Calculated properties

1. gallium(III) antimonide, substitutional W on the Ga site ($\mathrm{W_{Ga}}$), q = +1, 2 unpaired spins: r²SCAN W off-site displacement Δr 0.00 Å